compound  system  functional  result
monoclinic P21/c Hf0.5Zr0.5O2 with 18.8% cation-site Ga doping and 4.69% of O sites vacant for charge compensation  stress-free, one quasi-random Hf13Zr13Ga6O61 cell  r²SCAN+rVV10  mean Ga charge state from Bader partitioning, positive for electron loss 2.00 e; mean Hf charge state from Bader partitioning, positive for electron loss 2.71 e; mean Zr charge state from Bader partitioning, positive for electron loss 2.68 e; mean O charge state from Bader partitioning, positive for electron loss -1.34 e
Sc-doped layered hexagonal GaN (33.3% of cation sites, layers held flat)  stress-free, one quasi-random Ga32Sc16N48 cell  r²SCAN+rVV10  mean Ga charge state from Bader partitioning, positive for electron loss 1.68 e; mean Sc charge state from Bader partitioning, positive for electron loss 1.90 e; mean N charge state from Bader partitioning, positive for electron loss -1.75 e
Ge-doped zinc-blende GaN (18.8% of cation sites) with 6.25% compensating cation vacancies  stress-free, one quasi-random Ga36Ge9N48 cell  r²SCAN+rVV10  mean Ga charge state from Bader partitioning, positive for electron loss 1.66 e; mean Ge charge state from Bader partitioning, positive for electron loss 2.07 e; mean N charge state from Bader partitioning, positive for electron loss -1.63 e
polar orthorhombic (Pca21) Hf0.75Zr0.25O2 with Ga on 6.25% of the cation sites and compensating vacancies on 1.56% of the O sites  stress-free, one quasi-random Hf23Zr7Ga2O63 cell  r²SCAN+rVV10  mean Ga charge state from Bader partitioning, positive for electron loss 2.01 e; mean Hf charge state from Bader partitioning, positive for electron loss 2.73 e; mean Zr charge state from Bader partitioning, positive for electron loss 2.68 e; mean O charge state from Bader partitioning, positive for electron loss -1.36 e
wurtzite GaN with Zn on 33.3% of the cation sites and Nb on 16.7% of the cation sites  stress-free, one quasi-random Ga24Zn16Nb8N48 cell  r²SCAN+rVV10  mean Ga charge state from Bader partitioning, positive for electron loss 1.66 e; mean Nb charge state from Bader partitioning, positive for electron loss 2.35 e; mean Zn charge state from Bader partitioning, positive for electron loss 1.12 e; mean N charge state from Bader partitioning, positive for electron loss -1.59 e
La-doped layered hexagonal GaN (16.7% of cation sites, layers held flat)  clamped to the wurtzite phase's (0001) plane at +3% biaxial strain, one quasi-random Ga40La8N48 cell  r²SCAN+rVV10  mean Ga charge state from Bader partitioning, positive for electron loss 1.63 e; mean La charge state from Bader partitioning, positive for electron loss 1.87 e; mean N charge state from Bader partitioning, positive for electron loss -1.67 e
rs-Ga0.75Sc0.25N with 12.5 cation% Gd  stress-free, one quasi-random Ga30Sc12Gd6N48 cell  r²SCAN+rVV10  mean Ga charge state from Bader partitioning, positive for electron loss 1.65 e; mean Sc charge state from Bader partitioning, positive for electron loss 1.92 e; mean Gd charge state from Bader partitioning, positive for electron loss 1.92 e; mean N charge state from Bader partitioning, positive for electron loss -1.75 e
zinc-blende-type GaN alloyed with B at a cation fraction of 16.7%  stress-free, one quasi-random Ga40B8N48 cell  r²SCAN+rVV10  mean Ga charge state from Bader partitioning, positive for electron loss 1.65 e; mean B charge state from Bader partitioning, positive for electron loss 2.19 e; mean N charge state from Bader partitioning, positive for electron loss -1.74 e
GaN (wurtzite), Zn content 16.7% and Ti content 16.7% of cation sites  (0001) film at 0% biaxial strain, one quasi-random Ga32Zn8Ti8N48 cell  r²SCAN+rVV10  mean Ga charge state from Bader partitioning, positive for electron loss 1.66 e; mean Zn charge state from Bader partitioning, positive for electron loss 1.12 e; mean Ti charge state from Bader partitioning, positive for electron loss 2.04 e; mean N charge state from Bader partitioning, positive for electron loss -1.64 e
Lu-doped layered hexagonal GaN (50% of cation sites, layers held flat)  stress-free, one quasi-random Ga24Lu24N48 cell  r²SCAN+rVV10  mean Ga charge state from Bader partitioning, positive for electron loss 1.62 e; mean Lu charge state from Bader partitioning, positive for electron loss 1.95 e; mean N charge state from Bader partitioning, positive for electron loss -1.78 e
La-doped layered hexagonal Ga0.75Sc0.25N (8.33% of cation sites, layers held flat)  stress-free, one quasi-random Ga32Sc12La4N48 cell  r²SCAN+rVV10  mean Ga charge state from Bader partitioning, positive for electron loss 1.64 e; mean La charge state from Bader partitioning, positive for electron loss 1.81 e; mean Sc charge state from Bader partitioning, positive for electron loss 1.90 e; mean N charge state from Bader partitioning, positive for electron loss -1.72 e
monoclinic (P21/c) ZrO2 with Ga on 6.25% of the cation sites and F on 3.12% of the anion sites  stress-free, one quasi-random Zr30Ga2O62F2 cell  r²SCAN+rVV10  mean Ga charge state from Bader partitioning, positive for electron loss 2.03 e; mean Zr charge state from Bader partitioning, positive for electron loss 2.68 e; mean O charge state from Bader partitioning, positive for electron loss -1.34 e; mean F charge state from Bader partitioning, positive for electron loss -0.81 e